Computed values

Task: estimate the AM05 result for monoclinic BaIn8Mg4 [C2/m].
Answer: density of states within about 0.4 eV of the Fermi level 0.407 states/eV per atom

Q: What does PBEsol give for a substitutional Cu impurity at the Co site in orthorhombic AlCCo2Y [Cmcm] (1 out of 12)?
A: The density of states within about 0.4 eV of the Fermi level is 0.570 states/eV per atom.

Q: What does SOGGA give for a substitutional Sr impurity at the In site in fluorite-type AuIn2 (1 out of 16)?
A: The density of states within about 0.4 eV of the Fermi level is 0.335 states/eV per atom.

Task: estimate the r2SCAN result for a substitutional Co impurity at the Ni site (next to 9 Ni and 3 Pd) in hexagonal Ni5Pd [P-62m] (1 out of 30).
Answer: density of states within about 0.4 eV of the Fermi level 1.333 states/eV per atom, spin polarisation near the Fermi level -79.00 %, net spin moment of the cell 24.83 μB and largest spin moment on one atom 2.129 μB

Task: estimate the mBEEF result for monoclinic ordered Hf2Zr0.5Ti0.5N [C2/m].
Answer: density of states within about 0.4 eV of the Fermi level 0.589 states/eV per atom

Q: What does HSE06+D3(BJ) give for Pd2Se3S [P-3m1]?
A: The density of states within about 0.4 eV of the Fermi level is 0.271 states/eV per atom and the energy of mixing from PdSe2 and PdS2 in the P-3m1 structure is 4.418 meV/atom.

Task: estimate the HSEsol result for a substitutional vanadium impurity at the Al site in 211 MAX phase AlCTi2 (1 out of 8).
Answer: density of states within about 0.4 eV of the Fermi level 0.335 states/eV per atom, spin polarisation near the Fermi level 4.41 %, net spin moment of the cell 1.797 μB and largest spin moment on one atom 2.265 μB

Q: What does HSE06 give for a substitutional Co impurity at the Ni site in tetragonal Ag3Cu2NiSn2 [P-4m2] (1 out of 4)?
A: The density of states within about 0.4 eV of the Fermi level is 0.283 states/eV per atom.

Task: estimate the LDA result for trigonal AlMg3Y3Zn2 [P31m].
Answer: density of states within about 0.4 eV of the Fermi level 0.691 states/eV per atom

Q: What does LDA give for a substitutional B impurity at the N site (next to 6 Mo) in trigonal CrMo2N4Nb [P3m1] (1 out of 16)?
A: The density of states within about 0.4 eV of the Fermi level is 0.488 states/eV per atom.

Q: What does PBEsol+SOC give for Ce substituting for Ba in cubic perovskite BaMoO3 [Pm-3m] (25% Ce)?
A: The density of states within about 0.4 eV of the Fermi level is 0.725 states/eV per atom, the largest spin moment on one atom is 0.893 μB and the largest orbital moment on one atom, in size is 0.933 μB.

Task: estimate the HISS result for trigonal BCaPt3 [P-31m].
Answer: density of states within about 0.4 eV of the Fermi level 0.202 states/eV per atom

Q: What does r²SCAN+rVV10 give for ScRhCu2 [P4/mmm]?
A: The density of states within about 0.4 eV of the Fermi level is 0.204 states/eV per atom.

Task: estimate the r2SCAN result for a substitutional Re impurity at the Fe site (site 1 of 2) in orthorhombic iron(II,III) oxide (Fe3O4) [Amm2] (1 out of 18).
Answer: density of states within about 0.4 eV of the Fermi level 0.343 states/eV per atom, spin polarisation near the Fermi level -12.70 %, net spin moment of the cell 1.236 μB and largest spin moment on one atom 3.797 μB

Q: What does HSE06 give for a neutral Ti vacancy in Ti6PdBi [Pm-3] (32-atom cell)?
A: The density of states within about 0.4 eV of the Fermi level is 0.762 states/eV per atom.

Q: What does HSE06 give for cubic Ag6BiPSe8 [F-43m]?
A: The density of states within about 0.4 eV of the Fermi level is 0.350 states/eV per atom.